Calculated properties

Hf₂ZrCN₂ (Immm) was studied in r2SCAN+SOC, where its enthalpy of formation equals -1.70 eV/atom. CsKS (P4/nmm) was studied in DFT (r2SCAN), where its enthalpy of formation equals -1.27 eV/atom. Within r2SCAN+rVV10, Cs₂AgCuO₄ (Amm2) (remark: doubtful: it includes the strain energy of another functional's geometry) is found to have an enthalpy of formation of -0.97 eV/atom. Cs₂PbBr₄ (C2/m) was studied in PET-OMAD-S (machine-learned potential), where its enthalpy of formation equals -1.55 eV/atom. Within DFT-PBEsol, ordered Zn₀.₃₇₅Cd₀.₆₂₅S (Cm) is found to have an enthalpy of formation of -0.68 eV/atom. TaAu₅ (C2/m) was studied in vdW-DF3-opt1 (remark: doubtful: it includes the strain energy of another functional's geometry), where its enthalpy of formation equals 0.00 eV/atom. Within DFT (r2SCAN), Sr₄TaNb₃O₁₄ (Amm2) is found to have an enthalpy of formation of -3.28 eV/atom. Zn4Sb3PI4 (Cm) was studied in DFT (LDA), where its enthalpy of formation equals -0.45 eV/atom. Within r2SCAN+SOC, Ba2Cu4Zn5 (C2/m) (remark: doubtful: it includes the strain energy of another functional's geometry) is found to have an enthalpy of formation of -0.09 eV/atom. A sheet of Hf2TaSe3Te3 (Cm) (1 layer) was studied in TM (remark: doubtful: it includes the strain energy of another functional's geometry), where its enthalpy of formation equals -0.86 eV/atom. Co₂Cu₅ (I4/mmm) was studied in MACE-MPA-0 (machine-learned potential), where its enthalpy of formation equals 0.04 eV/atom. Within r2SCAN+D3(BJ)-ATM, Ag₄ZnIn₂ (C2/m) is found to have an enthalpy of formation of 0.02 eV/atom. Within DFT (r2SCAN), Ga₂Al₆N₇P (P3m1) is found to have an enthalpy of formation of -1.20 eV/atom. PtPd₃P (C2/m) was studied in DFT (r2SCAN), where its enthalpy of formation equals -0.41 eV/atom. Within MS-B86bl, PdSnTeSe3 (P21) (remark: doubtful: it includes the strain energy of another functional's geometry) is found to have an enthalpy of formation of -0.15 eV/atom. TlCdInBr₆ (P312) was studied in r2SCAN+SOC (remark: doubtful: it includes the strain energy of another functional's geometry), where its enthalpy of formation equals -1.12 eV/atom.